Calculated properties

At the r2SCAN level, Y8P3NSe4 (R-3m) shows a bulk modulus of 91 GPa.

According to r2SCAN, RhY₆P₂Se₃ (No. 12) has an interband ε2 (0.5 eV) of 50, an interband ε2 (0.75 eV) of 24, an interband ε2 (1 eV) of 11, an interband ε2 (1.25 eV) of 6.5, an interband ε2 (1.5 eV) of 3.7 and an interband ε2 (2 eV) of 5.8.